Si (111)/CrSi interface, with Ti segregation by r²SCAN with HSE06 band edges (remark: this method failed its lab check) → electron barrier 0.37 eV, hole barrier 0.75 eV
tellurium replacing germanium or silicon at the interface of CoSi₂(001) on Si₀.₅Ge₀.₅(001), 1.62 × 10¹⁴ atoms per square centimeter by HSE06 hybrid DFT (remark: the contact is strongly strained; a lone dopant may differ; an idealized interface; the same calculation in r2SCAN failed its lab check) → energy relative to the main interface site (in place of Si, in the interior of Si0.5Ge0.5) 1.19 eV, energy relative to the main interface site (in place of Si, in the third atomic layer of Si0.5Ge0.5) 0.92 eV, energy relative to the main interface site (in place of Si, in the first atomic layer of CoSi2) 0.00 eV, energy relative to the main interface site (in place of Si, in the interior of CoSi2) 0.63 eV
P21/m TiS3(10-1) on F-43m InSb(110) by r²SCAN+rVV10 with HSE06 band edges → valence offset (film less substrate) -0.65 eV, conduction offset (film less substrate) 0.34 eV
Pt₂Te₃ (0001)/rhombohedral CuAlO₂ (011̄2) by r²SCAN+rVV10 (remark: this method failed a lab check: work of separation) → work of separation 0.42 J/m²
ZrSi₂ (001)/BaTe₂ (100) by r²SCAN+rVV10 (remark: this method failed a lab check: work of separation) → work of separation 1.12 J/m²
R-3m Y2C(0001) on P42/mnm TaO2(100) by r²SCAN+rVV10 → work of separation 2.25 J/m², shortest distance across 2.30 Å, contact potential -0.72 eV
AlGaN₂ (0001̄)/PtSn₄ interface by r²SCAN with HSE06 band edges (remark: this method failed its lab check) → electron barrier 1.74 eV, hole barrier 2.44 eV
amorphous Sc0.6Tb0.4O1.5 on Si by dielectric-dependent PBE0 (remark: a learned potential made the glass; this method failed its lab check; 4f levels left out) → calculated insulator gap 5.609 eV
BaₓSr₁₋ₓTiO₃ (x = 0.5)/PbSnₓTi₁₋ₓO₃ (x = 0.5) interface, (001) orientation, at the in-plane lattice constant of SrTiO₃ by a dielectric-dependent hybrid with spin–orbit coupling → hole barrier from the first layer into the second -0.611 eV, calculated first layer's gap 3.300 eV, calculated second layer's gap 3.077 eV
film of HfMo on ZrO₂ by r2SCAN meta-GGA (remark: a learned potential made the glass; this method failed a lab check: effective work function on HfO₂) → effective work function 3.737 eV
monoclinic ZrO₂ (111) covered by TiAl (110) by r²SCAN+rVV10 with HSE06 band edges (remark: this method failed a lab check: a barrier's change between two metals on one substrate) → electron barrier 1.06 eV, hole barrier 4.14 eV
interface between W (110) and MgTiO₃ (0001) by r²SCAN+rVV10 (remark: this method failed a lab check: a work of adhesion's change between two substrates) → work of separation 1.53 J/m², work of adhesion (at most twice the metal's surface energy) 1.53 J/m², contact angle 128 degrees
MoO₃ (100)/ZnSiAs₂ (110) heterojunction by r²SCAN+rVV10 with HSE06 band edges → valence offset (film less substrate) -3.07 eV, conduction offset (film less substrate) -1.56 eV
interface between Pt (111) and BiOCl (001) by r²SCAN+rVV10 (remark: this method failed a lab check: a work of adhesion's change between two substrates) → work of separation 0.49 J/m², work of adhesion (at most twice the metal's surface energy) 0.49 J/m², contact angle 140 degrees
interface between Mo (110) and LiF (001) by r²SCAN+rVV10 with HSE06 band edges → electron barrier 5.81 eV
I41/amd CaCrO4(100) on I-42d CuGaS2(101) by r²SCAN+rVV10 → work of separation 0.38 J/m², shortest distance across 1.94 Å, interface dipole -0.36 eV
interface between Ir (001) and Nb₂O₅ (110) by r²SCAN+rVV10 with HSE06 band edges → electron barrier 1.43 eV
VN (100)/CaCrO₄ (101) by r²SCAN+rVV10 (remark: this method failed a lab check: work of separation) → work of separation 1.21 J/m²
TaO₂.₁₄N₀.₂₄/single-layer MoS₂ by r2SCAN meta-GGA (remark: a learned potential made the glass; this method failed its lab check) → insulator density 7.272 g/cm³, insulator's optical permittivity 4.329
monolayer GeSe on Pt(111) by r²SCAN+rVV10 with HSE06 band edges (remark: the sheet didn't stay whole; this method failed a lab check: a barrier's change between two contacts, against spectra) → electron barrier 1.156 eV, hole barrier 0.714 eV
Al in place of Si at the interface of SiO2 on Si(111), abrupt model, 1.95×10¹⁴ per cm² by r2SCAN meta-GGA (remark: a nearly equal site gives another shift; a lone dopant may differ; an idealized interface; this method failed its lab check) → segregation energy (from the interior of Si) -0.81 eV
LaCuO₂ (011̄2) covered by Gd₂BiO₂ (103) by r²SCAN+rVV10 with HSE06 band edges (remark: this method failed a lab check: a barrier's change between two metals on one substrate; 4f levels left out) → electron barrier 1.90 eV, hole barrier 1.92 eV
Al0.25Ga0.75Sb/InAs on GaSb(001) by HSE06 with spin–orbit coupling → electron barrier from the first layer into the second -1.090 eV, hole barrier from the first layer into the second 0.473 eV, calculated first layer's gap 0.880 eV, calculated second layer's gap 0.263 eV
GdScO₃ (001)/CaHBr (001) heterojunction by r²SCAN+rVV10 with HSE06 band edges (remark: 4f levels left out) → valence offset (film less substrate) 0.62 eV, conduction offset (film less substrate) 1.75 eV
PbHf0.25Ti0.75O3/PbZr0.25Ti0.75O3 on PrScO3(001) by a dielectric-dependent hybrid with spin–orbit coupling → hole barrier from the first layer into the second 0.008 eV, calculated first layer's gap 2.483 eV, calculated second layer's gap 2.485 eV
I-42d AgInS2(110) on Pnma PrScO3(100) by r²SCAN+rVV10 → work of separation 1.13 J/m², shortest distance across 2.13 Å, interface dipole 0.90 eV
R-3m BaTiF6(11-20) on Pmn21 Cu2MgSiS4(010) by r²SCAN+rVV10 with HSE06 band edges → valence offset (film less substrate) -4.91 eV, conduction offset (film less substrate) -1.38 eV
Si (110)/ZrSi₂ interface, with W segregation by r2SCAN meta-GGA → interface energy 1.26 J/m²
interface between Pt (111) and Sr-terminated SrHfO₃ (101) by r²SCAN+rVV10 with HSE06 band edges → electron barrier 3.11 eV
orthorhombic BiVO₄ (010)/Si₂N₂O (110) heterojunction by r²SCAN+rVV10 with HSE06 band edges → valence offset (film less substrate) -0.36 eV, conduction offset (film less substrate) -3.46 eV
Fm-3m Co2MnSi(110) on Fm-3m CrN(100) by r²SCAN+rVV10 → shortest distance across 2.01 Å, interface dipole 0.96 eV
WSi2 on Si(111), with segregated Ca by r2SCAN meta-GGA → interface energy 1.42 J/m²